Simulation summary

Calculations on magnesium at the Σ9 (114)[11̄0] symmetric tilt grain boundary in bcc tungsten (substituting for W 2.0 Å from the boundary plane, one solute atom per 0.85 nm²) with r²SCAN (remark: this method missed its lab check) yield an impurity segregation energy with respect to the substitutional position in bulk W (negative = attractive) of -0.29 eV.

Calculations on the (Li_Mg + Ga_Mg) complex in rock-salt magnesium oxide (charge -1, spin 1/2, about C2v symmetry, nucleus: Li with 6 O at 2.10 to 2.21 Å, part of the defect, 2.9 Å from the atom with the most spin) with HSE06 (remark: this charge is never the stable one) yield a smallest-magnitude principal value of the ⁷Li hyperfine tensor of 0.07 MHz, an intermediate-magnitude principal value of the ⁷Li hyperfine tensor of 0.56 MHz and a ⁷Li principal hyperfine coupling constant of largest magnitude of 1.93 MHz.